{"formula": "TiW", "sg": "Cmmm, No. 65", "xc": "PBE", "formation energy [eV per atom]": 0.0}